Simulation summary

Calculations on a regular Al-O bond near the interface of Al2O3 on Ga-terminated GaAs(001) (1.2 Å into the amorphous Al2O3 from interface 1, the upper cation-terminated (001) face of GaAs against Al2O3, total charge 0, reaction: Al-O + HF → Al-F + H-O) with HISS (remark: one path at one site in one model; the bonds that change differ from those named; may include a change elsewhere in the stack; not checked against measurements) yield a reverse barrier of 1.78 eV.
With HSE06 ΔSCF on r2SCAN+rVV10 geometries, we obtain for a C atom (bonded to H, 2 C and La; one of 15 alike) of intact adsorbed LaCp3 on (101) surface of α-cristobalite SiO<sub>2</sub> with a single-silanol density of 4.9 nm⁻² (coverage 0.61 per nm²) (remark: not checked against measurements; less sure, as electrons probably drifted into a level that the hole pulls down) a core-level C 1s binding-energy shift (relative to C bonded to H, 2 C and La in gaseous LaCp3) of -0.51 eV.
With rev-vdW-DF2//r2SCAN+rVV10, we obtain for the reaction PH2* → PH* + H* (decomposition of an adsorbed fragment; the group's H moves to a surface Si atom that is two bonds from its site, and its P atom bonds to a surface Si atom that is two bonds from its site) at the two atoms of one dimer (Si-PH2 and Ge-H) on otherwise clean Si(001)-2×1 (2.36 nm² cell) (remark: not checked against measurements; a bare dimer is flat rather than buckled in some state) a reaction energy of -0.04 eV and a reaction energy (to the product, at the best site found) of -0.53 eV.
Calculations on the gas-phase dissociative electron attachment e⁻ + Ga(hfac) → Ga + hfac⁻ (hfac: hexafluoroacetylacetonato) with r2SCAN-D4//ωB97X-D3(BJ) (remark: not checked against measurements) yield a thermochemical threshold energy at 0 K of 0.59 eV.